First-principles data

Crystal, Symmetry, Case, Method, Remark, Result, experiment
Zr2GaB, R-3m, "+1% biaxial strain parallel to (11-20), zero out-of-plane strain", r²SCAN, -, density of states within about 0.2 eV of the Fermi energy 0.457 states/eV per atom; average v_F 4.769 10⁵ m/s; strain energy E_s 2.835 meV per atom; half-trace of the in-plane stress tensor (compression negative) 2.526 GPa, -
W4MoN5, P-6m2, (11-20) plane strained biaxially by -1%, PET-OMat-S (machine-learned potential), -, atomic volume 10.2 A^3/atom, -
RbCaH3, Pm-3m, (001) plane strained biaxially by +0.8%, GGA-PBEsol, doubtful, hole effective mass (harmonic mean over directions) 1.359 m_0, -
B2Al2NP3, P3m1, "[11-20] axis strained by +1%, remaining dimensions unchanged", HSE, -, computed bandgap 0.46 eV, -
Fe3Pt, Immm, -, DFT-LDA, -, density of states within about 0.2 eV of the Fermi energy 0.826 states/eV per atom; average v_F 3.266 10⁵ m/s; near-E_F spin polarization -48.20 %; largest local magnetic moment (spin contribution) 2.669 Bohr magnetons, "Fe3Pt (ordered fcc, Pm-3m): ordered moment 2.7 μB (for Fe)"
CrCu5, Cmmm, -, GGA-PBEsol, -, density of states within about 0.2 eV of the Fermi energy 0.492 states/eV per atom; near-E_F spin polarization 3.54 %; largest local magnetic moment (spin contribution) 3.126 Bohr magnetons, -
VMoSiGe3, Cm, -, r²SCAN, -, E_f -0.15 eV/atom, -
C2N2Te2Se, Pnma, pressurized to 1 GPa, HSE06+D3(BJ), -, average electron effective mass 0.59 m_0, -
YPdGeSi, Cmcm, (010) plane strained biaxially by +1%, WC, -, density of states within about 0.2 eV of the Fermi energy 0.322 states/eV per atom, -
FeMn2Pt3, P3m1, -, GGA-PBEsol, not the ground state, density of states within about 0.2 eV of the Fermi energy 1.058 states/eV per atom; near-E_F spin polarization 11.97 %; largest local magnetic moment (spin contribution) 3.524 Bohr magnetons, -
Ca2LuCo7P3, I-4m2, -, r²SCAN, doubtful: the cell isn't fully relaxed, density of states within about 0.4 eV of the Fermi energy 0.687 states/eV per atom; near-E_F spin polarization -24.92 %; largest local magnetic moment (spin contribution) 1.780 Bohr magnetons, -
TaTiCo6, Pmm2, -, MACE-MPA-0 (machine-learned potential), -, atomic volume 12.0 A^3/atom, -
In3AlNP3, Amm2, on the lattice of Ga3AlNP3, GAM, doubtful: the gap is so narrow that the bands may be crossed or inverted, computed bandgap 0.12 eV, -
AuZn2Ga, P4/mmm, -, HSE, -, computed bandgap 0.00 eV, -
TaMoNiAl, F-43m, -, r²SCAN, -, cell length a 6.171 Å; mass density 10.25 g/cc; average nearest-neighbor distance 2.672 Å; shortest bond length from Mo to its first coordination sphere 2.672 Å; d_max from Mo to its first coordination shell 2.672 Å, -
InGa2N2Sb, P3m1, on the lattice of InAl2N2Sb, N12-SX, -, computed bandgap 0.00 eV, -
Pd6SbTe2, I4mm, +0.5% biaxial strain in the (001) plane, GGA-PBEsol, -, density of states within about 0.2 eV of the Fermi energy 0.555 states/eV per atom; strain energy E_s 0.067 meV per atom; half-trace of the in-plane stress tensor (compression negative) 0.449 GPa, -
C6H10Te6, C2, pressurized to 6 GPa, rVV10, -, density of states within about 0.4 eV of the Fermi energy 0.186 states/eV per atom, -
Ne, Fm-3m, -, HSE06+D3, -, average electron effective mass 0.76 m_0, "Ne (solid, Fm-3m): electron mass 0.5 m_e (from Wannier series of methyl iodide impurity, impurity absorption spectra)"
Bi2Au2Sn, P3m1, -, MACE-MPA-0 (machine-learned potential), doubtful: it relaxed to a cell whose proportions differ from the given one's by over 8%, lowest ω_opt(Γ) (< 0 if imaginary) 38.81 1/cm, -
FeSnSi2, Cmcm, -, vdW-DF-cx, -, density of states within about 0.2 eV of the Fermi energy 0.442 states/eV per atom, -
Ga4B3N6Sb, R3m, -, MGGAC, -, density of states within about 0.4 eV of the Fermi energy 0.080 states/eV per atom, -
MgVPO6, Cm, -, LDA+U, -, atomic volume 11.0 A^3/atom, -
Sc4Sb2PTe, P4/mmm, -, mBEEF, -, E_f -1.15 eV/atom, -
Mo2VReS8, Imm2, "+2.4% biaxial strain parallel to (010), zero out-of-plane strain", r2SCAN+rVV10, doubtful: the gap is so narrow that the bands may be inverted, hole effective mass (harmonic mean over directions) 0.748 m_0, -
Mg2SnSe4, Cmc21, -, MACE-MPA-0 (machine-learned potential), without LO-TO splitting, highest-frequency Γ mode without LO–TO splitting 251 1/cm, -
Au2Ge3, P63/mmc, -, MS-PBEl, -, atomic volume 19.8 A^3/atom, -
LuS2, P21/c, -, GGA-PBEsol, -, Lu-site bond length averaged over the 9 nearest neighbours 2.803 Å, -
HfPdAu, I4mm, -, HSE, -, atomic volume 17.6 A^3/atom, -
SrCu2Ga2, P4/nmm, -, HSE12, -, density of states within about 0.2 eV of the Fermi energy 0.357 states/eV per atom, -
SrZn2O3, Immm, -, GGA-PBEsol, -, lowest ω_opt(Γ) (< 0 if imaginary) 86.27 1/cm; ⟨ε_∞⟩ 4.639; static refractive index n(0) averaged over directions 2.154, -
Cd3HgS2Te2, Pmm2, -, PET-MAD-S 1.6 (machine-learned potential), -, atomic volume 30.1 A^3/atom, -